First-principles data

Task: estimate the r2SCAN result for Fe migration by the interstitial mechanism in alpha-quartz GeO2 [P3121] (path: the lowest for long-range travel along one line, charge +2) (remark: a rival form or path lies close; the supercell may bias an open shell's anisotropy; not checked against measurements).
Answer: energy barrier to migration with the cell volume changed hydrostatically by -1.5% 0.134 eV, energy barrier to migration with the cell volume changed hydrostatically by +1.5% 0.090 eV, E$_m$ at -2% biaxial (001) in-plane strain 0.181 eV, E$_m$ at +2% biaxial (001) in-plane strain 0.021 eV, migration energy at -1% strain under uniaxial stress along [100], most favorable orientation 0.120 eV and migration energy at +1% strain under uniaxial stress along [100], most favorable orientation 0.100 eV

Task: estimate the r2SCAN result for the C–vacancy pair moving on the O sublattice in theta-Al$_2$O$_3$ (path: the lowest for long-range travel along one line, charge 0) (remark: depends on the cell's size; a rival form or path lies close; not checked against measurements).
Answer: energy barrier to migration with the cell volume changed hydrostatically by -1.5% 3.235 eV, energy barrier to migration with the cell volume changed hydrostatically by +1.5% 3.289 eV, E$_m$ at -2% biaxial (001) in-plane strain 1.853 eV, E$_m$ at +2% biaxial (001) in-plane strain 4.555 eV, diffusion barrier under uniaxial [100] loading, strain -1% 2.664 eV and diffusion barrier under uniaxial [100] loading, strain +1% 3.861 eV

Q: What does PBEsol give for the Ni–vacancy pair moving on the Ta sublattice in rock-salt TaC (path: the lowest for long-range travel) (remark: a rival form or path lies close; not checked against measurements)?
A: The energy barrier to migration with the cell volume changed hydrostatically by -1.5% is 4.169 eV and the energy barrier to migration with the cell volume changed hydrostatically by +1.5% is 3.729 eV.

Q: What does r2SCAN give for Cr migration by the interstitial mechanism in CaF2 [Fm-3m] (path: the lowest for long-range travel, charge +1) (remark: depends on the cell's size; the supercell may bias an open shell's anisotropy; not checked against measurements)?
A: The energy barrier to migration with the cell volume changed hydrostatically by -1.5% is 1.692 eV, the energy barrier to migration with the cell volume changed hydrostatically by +1.5% is 1.476 eV, the lowest migration barrier over all orientations under -2% biaxial strain in the (001) plane is 1.729 eV, the lowest migration barrier over all orientations under +2% biaxial strain in the (001) plane is 1.334 eV, the migration energy at -1% strain under uniaxial stress along [110], most favorable orientation is 1.516 eV and the migration energy at +1% strain under uniaxial stress along [110], most favorable orientation is 1.472 eV.

Q: What does r2SCAN give for interstitial Au (Au$_{\mathrm{i}}$) diffusion in anatase TiO$_2$ (path: the lowest for long-range travel, charge +1) (remark: not checked against measurements)?
A: The energy barrier to migration with the cell volume changed hydrostatically by -1.5% is 1.101 eV, the energy barrier to migration with the cell volume changed hydrostatically by +1.5% is 0.997 eV, the E$_m$ at -2% biaxial (001) in-plane strain is 1.080 eV, the E$_m$ at +2% biaxial (001) in-plane strain is 0.834 eV, the migration energy at -1% strain under uniaxial stress along [100], most favorable orientation is 0.955 eV and the migration energy at +1% strain under uniaxial stress along [100], most favorable orientation is 0.904 eV.

Task: estimate the r2SCAN result for Ga migration by the vacancy mechanism in cubic Y2O3 [Ia-3] (path: the lowest for long-range travel, on Y's site, paired with a vacancy of Y, charge -3) (remark: a rival form or path lies close; not checked against measurements).
Answer: energy barrier to migration with the cell volume changed hydrostatically by -1.5% 2.397 eV, energy barrier to migration with the cell volume changed hydrostatically by +1.5% 2.170 eV, lowest migration barrier over all orientations under -2% biaxial strain in the (001) plane 2.275 eV, lowest migration barrier over all orientations under +2% biaxial strain in the (001) plane 2.112 eV, migration energy at -1% strain under uniaxial stress along [110], most favorable orientation 2.269 eV and migration energy at +1% strain under uniaxial stress along [110], most favorable orientation 2.316 eV

Task: estimate the r2SCAN result for interstitial Cu (Cu$_{\mathrm{i}}$) diffusion in wurtzite BeO [P6$_3$mc, hexagonal] (path: the lowest for long-range travel within one plane, charge 0) (remark: a rival form or path lies close; the supercell may bias an open shell's anisotropy; not checked against measurements).
Answer: energy barrier to migration with the cell volume changed hydrostatically by -1.5% 0.733 eV, energy barrier to migration with the cell volume changed hydrostatically by +1.5% 0.688 eV, E$_m$ at -2% biaxial (001) in-plane strain 0.643 eV, E$_m$ at +2% biaxial (001) in-plane strain 0.773 eV, migration energy at -1% strain under uniaxial stress along [100], most favorable orientation 0.702 eV and migration energy at +1% strain under uniaxial stress along [100], most favorable orientation 0.729 eV

Q: What does r2SCAN give for the Be–vacancy pair moving on the La sublattice in hexagonal La$_2$O$_3$ [P$\bar{3}$m1, trigonal] (path: the lowest for long-range travel within one plane, charge -4) (remark: the pair may not be bound; a rival form or path lies close; not checked against measurements)?
A: The energy barrier to migration with the cell volume changed hydrostatically by -1.5% is 0.938 eV, the energy barrier to migration with the cell volume changed hydrostatically by +1.5% is 0.658 eV, the E$_m$ at -2% biaxial (001) in-plane strain is 1.044 eV, the migration energy at -1% strain under uniaxial stress along [100], most favorable orientation is 0.743 eV and the migration energy at +1% strain under uniaxial stress along [100], most favorable orientation is 0.701 eV.

Task: estimate the r2SCAN result for interstitial Ni (Ni$_{\mathrm{i}}$) diffusion in zinc-blende InP (path: the lowest for long-range travel, charge 0) (remark: this method missed its lab check).
Answer: energy barrier to migration with the cell volume changed hydrostatically by -1.5% 0.747 eV, energy barrier to migration with the cell volume changed hydrostatically by +1.5% 0.757 eV, lowest migration barrier over all orientations under -2% biaxial strain in the (001) plane 0.741 eV, lowest migration barrier over all orientations under +2% biaxial strain in the (001) plane 0.748 eV, migration energy at -1% strain under uniaxial stress along [110], most favorable orientation 0.740 eV and migration energy at +1% strain under uniaxial stress along [110], most favorable orientation 0.742 eV